Computed values

Task: estimate the r²SCAN-D4//ωB97X-D3(BJ) result for electron-impact cracking of GeH$_{3}$Br gas to GeH$_{3}$⁺ + Br + 2e⁻ (remark: not checked against measurements).
Answer: thermochemical threshold at 0 K 11.63 eV

Task: estimate the transition-state theory with Eckart tunneling on ωB97M-V//ωB97X-D3(BJ) result for the gas-phase protolysis Al(CH3)3 + HN(CH3)2 → Al(N(CH3)2)(CH3)2 + CH4 (remark: this method missed its lab check on rates).
Answer: base-10 logarithm of the high-pressure-limit probability of reaction per collision at 100 °C -6.9, base-10 logarithm of the high-pressure-limit probability of reaction per collision at 200 °C -6.6, base-10 logarithm of the high-pressure-limit probability of reaction per collision at 300 °C -6.4 and base-10 logarithm of the high-pressure-limit probability of reaction per collision at 400 °C -6.2

Q: What does rev-vdW-DF2 give for a single Rh adatom on bare ZrN(100) (remark: the same calculation in r2SCAN+rVV10 missed its lab check on metal adatoms; the program warned about an electronic state)?
A: The adatom adsorption energy, E$_{ads}$ = E(slab+atom) − E(slab) − E(atom) is -4.902 eV.

Task: estimate the ωB97M-V//ωB97X-D3(BJ) result for the gas-phase dissociative electron attachment e⁻ + TaCl4(NHMe) → TaCl3(NHMe)⁻ + Cl (remark: not checked against measurements; a ground state's spin is unsure; spin-contaminated).
Answer: thermochemical threshold at 0 K 2.44 eV

Task: estimate the transition-state theory on rev-vdW-DF2//r²SCAN+rVV10 result for aniline adsorbed on w-CoO(0001) with a bridging OH density of 5.7 × 10¹⁴ cm⁻² (Co native oxide model) (1.40 nm² periodic slab model) (remark: not checked against measurements; includes a rearrangement of the surface; this method nearly closes the oxide's gap).
Answer: activation energy for molecular desorption from the Arrhenius equation at 250 °C 1.33 eV, log10 of the molecular desorption rate constant in s⁻¹ at 150 °C 2.1, log10 of the molecular desorption rate constant in s⁻¹ at 250 °C 5.2, log10 of the molecular desorption rate constant in s⁻¹ at 350 °C 7.2 and log10 of the molecular desorption rate constant in s⁻¹ at 450 °C 8.7

Q: What does ωB97M-V//ωB97X-D3(BJ) give for the gas-phase dissociative electron attachment e⁻ + BMeBr2 → BBr2 + CH3⁻ (remark: not checked against measurements)?
A: The thermochemical threshold at 0 K is 4.52 eV.

Task: estimate the HSE06 result for the hydrogen–silicon complex ($\mathrm{H_{i}}$–$\mathrm{Si_{Hf}}$) in monoclinic HfO$_{2}$ (#14) (charge 0, spin 1/2, about C1 symmetry, nucleus: Si with 3 O at 1.64 to 1.67 Å, part of the defect and with the most spin) (remark: this charge is never the stable one; the isotropic part lacks core polarization).
Answer: isotropic hyperfine constant a(²⁹Si) -1104 MHz and b(²⁹Si) (A∥ = a + 2b) -56.2 MHz

Q: What does rev-vdW-DF2 give for BF/Mo(111)?
A: The minimum adsorbate–surface B–Mo distance is 2.13 Å and the boron–fluorine bond length in the adsorbate is 1.35 Å.

Task: estimate the scalar-relativistic PBE0 result for an isolated neutral He–B atom pair (lowest-energy electronic solution found, vs. two non-interacting atoms) (remark: not checked against measurements).
Answer: potential energy of interaction with the atoms 1.2 Å apart 2.069 eV, potential energy of interaction with the atoms 1.3 Å apart 1.596 eV, potential energy of interaction with the atoms 1.4 Å apart 1.238 eV, potential energy of interaction with the atoms 1.5 Å apart 0.956 eV, potential energy of interaction with the atoms 1.6 Å apart 0.731 eV and potential energy of interaction with the atoms 1.8 Å apart 0.413 eV

Task: estimate the a collision-limit estimate on PBE0-D3(BJ) with Lindemann falloff result for the gas-phase reaction AlH(CH3)Br → AlHBr + CH3 (remark: not checked against measurements).
Answer: common logarithm of an upper bound to k in s⁻¹ at 300 °C, N$_{2}$ bath gas at 100 Pa -13.1

Q: What does r²SCAN+rVV10//rev-vdW-DF2 give for cyclo[CH(SiH3)CHCHCHCH] adsorbed on Si-terminated MnP-type RhSi(011) (axes b < a < c) (remark: the same calculation in rev-vdW-DF2 missed its lab check; a pose with a barely broken bond is lower; some starts fell apart, so it may be short-lived)?
A: The adsorption energy E$_{ads}$ (negative = bound) is -2.10 eV and the formation energy referenced to gas-phase SiH$_{4}$, CH$_{4}$ and H$_{2}$ is 4.67 eV.

Task: estimate the PBEsol on r²SCAN+rVV10 geometries result for rutile-phase TiO$_{2}$ ((001) film strained 25% of the way to the lattice of SnO2, space group I212121, the ideal rutile cell's axes a ≤ b) (remark: this method missed its lab check; its symmetry isn't settled).
Answer: optical dielectric constant ε$_{opt}$ (E ∥ a) 7.21, high-frequency relative permittivity ε$_{∞}$ in the b direction 7.21 and high-frequency dielectric constant along c 8.83

Q: What does r2SCAN give for the nitrogen–nitrogen complex ($\mathrm{N_{O}}$–$\mathrm{N_{O}}$) in GaInO$_{4}$Zn (#10) (Ga and Zn ordered in rows, charge +1, Ci but nearly C2h symmetry, atom: the other of the defect's two N, with 1 N, 1 Ga and 2 Zn as neighbours) (remark: the defect has a further local mode, which wasn't calculated)?
A: The highest single-atom vibrational wavenumber with all other atoms frozen is 788 cm⁻¹, the single-atom vibrational frequency along the axis of intermediate stiffness with all other atoms frozen is 636 cm⁻¹ and the ν̃_E (softest axis, all other atoms fixed) is 352 cm⁻¹.

Task: estimate the r²SCAN + SOC result for As$_{2}$Zr$_{3}$ (#62) (relaxed using the r2SCAN functional, b the shortest axis and a the longest).
Answer: Sharvin conductance per unit area through the (001) plane 0.248 ×10¹⁵ S/m², Sharvin conductance per unit area through the (100) plane 0.220 ×10¹⁵ S/m², Sharvin conductance per unit area through the (010) plane 0.198 ×10¹⁵ S/m², Sharvin conductance per unit area through the (110) plane 0.201 ×10¹⁵ S/m², Sharvin conductance per unit area through the (101) plane 0.246 ×10¹⁵ S/m² and Sharvin conductance per unit area through the (011) plane 0.209 ×10¹⁵ S/m²

Task: estimate the RPBE//rev-vdW-DF2 result for the formation of Ni* and cyclo[CCHCHCHCH]* from Ni(cyclo[CCHCHCHCH])* on the NiSi$_{2}$(111) surface terminated by Si atoms (remark: no saddle was found on the path).
Answer: activation energy along the proposed path, from the adsorbed reactant 0.76 eV

Q: What does r²SCAN+rVV10 give for Ir6 cluster on Cu(111) (most favorable adsorption geometry found, cluster unreacted with the surface) (remark: this method missed its lab check; a larger cell may hold a lower, longer shape; the program warned about an electronic state)?
A: The ΔE for detaching one adatom to infinite separation on the surface is 2.83 eV.

Q: What does RPBE ΔSCF on r²SCAN+rVV10 geometries give for a C atom (bonded to 3 H and C) of intact adsorbed EtSH on bare cubic TaN(100), distorted (coverage 0.65 per nm²) (remark: not checked against measurements; the thin slab distorts; the surface is metastable, as it has a lower form; the slab is probably too thin, so it may be 0.4 eV off; a charge-transfer final state, so the main line may lie higher)?
A: The core-level C 1s binding-energy shift (relative to C bonded to 3 H and C in gaseous EtSH, after adding the adsorbate-free surface's work function) is -1.16 eV.

Task: estimate the PBEsol on r²SCAN geometries result for slip by 1/6[11-2] on (111) in BeSe (F-43m) (in the glide set, beside an intrinsic fault, as in twinning) (remark: not checked against measurements).
Answer: unstable stacking-fault energy with the perfect crystal as zero, atoms relaxed only normal to the slip plane 1070 mJ/m² and total fault energy after complete slip with respect to the perfect lattice (normal relaxation only) 21.1 mJ/m²

Q: What does r²SCAN+rVV10 give for the clean (10-10) surface of AlN following HCl adsorption to a coverage of 1.1 molecules/nm² (in-plane supercell area: 0.93 nm2) (remark: from a provisional projection)?
A: The mean ICOHP per H–N bond, added H with 1 N neighbours is -8.53 eV and the ICOBI_avg (H–N) for added H with 1 H–N bonds is 0.86.

Q: What does LAK give for Be$_{2}$Hf (#191) (remark: not checked against measurements; the lattice has imaginary phonons at 295 K in one or more functionals)?
A: The combined area of the spin-up and spin-down Fermi surfaces is 34.4 Å⁻², the ⟨v$_{F}$⟩ is 6.20 ×10⁵ m/s and the Fermi-level DOS per atom is 0.458 states/(eV atom).

Q: What does HSE06 on r²SCAN geometries give for an In atom (neighbours O at 2.08, 2.14, 2.20, 2.30 and 2.57 Å; H at 1.77 Å; nearest metal Ga at 3.05 Å; 1.77 Å from the defect) at an O vacancy holding one H (charge -1; as H on metal; the missing O was bonded to 4 In; nearest metals In at 2.0 Å, In at 2.1 Å, In at 2.2 Å, In at 2.8 Å and Ga at 3.3 Å) in amorphous In-Ga oxide (In:Ga = 1:2) (remark: such values missed their lab check, which had only other elements; a learned potential made the glass; metals trap two of the electrons, and in HSE06 such forms are almost never as stable as charge +1)?
A: The ¹¹⁵In NQCC (C_Q) is -316 MHz and the asymmetry η$_{Q}$ of the quadrupole coupling tensor is 0.57.

Q: What does r²SCAN+rVV10 give for a shorted capacitor of wurtzite AlN (0001) between Pt(001) electrodes (8 cation planes thick, fcc Pt strained to fit the film, abrupt single-domain model) (remark: not checked against measurements)?
A: The electric field across the film thickness (negative when opposing the polarisation) is 1.0 MV/cm.

Task: estimate the rev-vdW-DF2 result for C_Se defect in a free-standing 1T-HfSe$_{2}$ monolayer (remark: depends on the cell's size; a carrier spreads over the cell; such values missed their lab check).
Answer: ε(0/2-) − E$_{v}$ 0.34 eV, E$_{c}$ − ε(0/2-) 0.23 eV and (0/-2) transition level referenced to vacuum -5.35 eV

Task: estimate the optB88-vdW//r²SCAN+rVV10 result for the reaction O-H* + WF6 → O-WF5* + HF at a full inhibitor layer of acetic acid (bound by AcOH + OH* → C2H3O2* + H2O; 5.4 per nm²) on a-Al$_{2}$O$_{3}$ with a surface OH coverage of 7.2 per nm² (1.11 nm² periodic slab model) (remark: not checked against measurements; an unconfirmed saddle; one patch of a glass that a learned potential made; the reference layer relaxed to a lower form; the slab has a lower form).
Answer: TS energy relative to separated reactants 2.05 eV, reaction barrier from the adsorbed state 2.50 eV and change in transition-state energy on inhibition, inhibited minus uninhibited, most favourable site on each surface 2.68 eV